Computed values

According to r2SCAN on r2SCAN+rVV10 geometries, a surface Co atom (bonded to 9 Co, and to I of the adsorbate; level with the adsorbate-free surface's top heavy atom; one of 7 alike) beside intact adsorbed HfI4 on Co(0001) (clean surface) (coverage 1.19 per nm²) has a ground-state q_Bader(Co) of 0.03 e, a Bader charge on core-ionised Co, counting the hole's positive charge of -0.07 e, a ground-state μ_spin(Co) of 1.84 μ_B and a local spin magnetic moment on Co in the core-hole state of 0.50 μ_B.
According to r2SCAN, an Co atom inserted into amorphous TeO2 (charge +3, mean over cells' lowest sites) (remark: a learned potential made the glass) has an atoms-in-molecules (AIM) charge on Co of 1.56 e and a total magnetisation of 3 μ_B.
According to r2SCAN, an Co atom inserted into amorphous GeSe (charge +3, mean over cells' lowest sites) (remark: a learned potential made the glass) has an atoms-in-molecules (AIM) charge on Co of 0.27 e and a total magnetisation of 0.0 μ_B.
According to r2SCAN, an extra Co atom in amorphous Y2O3 (charge -1, mean over cells' lowest sites) (remark: a learned potential made the glass; charge or spin leaves the guest in some cells) has an atoms-in-molecules (AIM) charge on Co of -0.32 e and a total magnetisation of 2 μ_B.
At the r2SCAN on r2SCAN+rVV10 geometries level, a Co atom (in C12H10Co2O6; bonded to 4 C and Co, and to O of the surface) of reacted dicobalt hexacarbonyl tert-butylacetylene (rearranged) on hydroxylated monoclinic ZrO2(-111), with 4.5 bridging OH per nm² (coverage 0.75 per nm²) (remark: other products may be lower) shows a ground-state q_Bader(Co) of 0.75 e, a Bader charge on core-ionised Co, counting the hole's positive charge of 0.57 e and a screening electrons gained by the adsorbate with the core hole (Bader count, which overstates charge transfer) of 0.18.
According to r2SCAN, an Co atom inserted into amorphous Na2Si2O5 (charge 0, mean over cells' lowest sites) (remark: a learned potential made the glass) has an atoms-in-molecules (AIM) charge on Co of 0.34 e and a total magnetisation of 1 μ_B.